crystal & space group & system & method & calculated energy gap [eV] \\
\hline
ordered Ge$_{0.25}$Si$_{0.75}$ & P3m1 & -1.2% biaxial strain parallel to (0001) & mBEEF & 0.81 \\
MgZrN2 & R-3m & -2% biaxial strain in the (0001) plane & AM05 & 0.78 \\
BaBe$_{2}$Sb$_{2}$ & I4/mmm & - & DFT-r2SCAN & 0.00 \\
ZrPdNiSn & F-43m & - & HSEsol & 0.00 \\